Formula & Space group & Case & Functional & Remark & Result \\
\hline
trigonal GeSi5C5Sn & #156 & at 5 gigapascals & PET-MAD-S 1.6 (machine-learned potential) & - & atomic volume 12.3 Å^3/atom \\
Zr2PdPtCu2In2 & P-4m2 & - & HSE & - & mean density of states in a window of roughly ±0.2 eV centred on E_F 0.282 states/eV per atom \\
CuAu-ordered Ga0.5Al0.5N & #115 & - & HSE06+BSE & - & n(589 nm) with excitonic effects 2.349 \\
trigonal CsPbIrH6 & #156 & - & HSE06+BSE & - & lowest direct exciton binding energy 0.616 eV; optical gap (lowest bright exciton) 2.748 eV \\
LaBiSc2O6 & Imm2 & - & SCAN & doubtful: it includes the strain energy of another functional's geometry & formation energy per atom -3.22 eV atom⁻¹ \\
cubic Zn2PbO4 & #227 & using the Ni2PbO4 cell parameters & GGA-PBEsol & - & min. optical phonon freq. at Γ (imag. as negative) 95.14 cm-1 \\
monoclinic YIn2SbTe6 & #6 & using the BiIn2SbTe6 cell parameters & rVV10 & without LO-TO splitting & maximum zone-center phonon frequency (no LO-TO splitting) 165 cm-1 \\
rhombohedral Ga2B2P3Sb & #160 & - & MACE-MPA-0 (machine-learned potential) & - & formation energy per atom -0.06 eV atom⁻¹ \\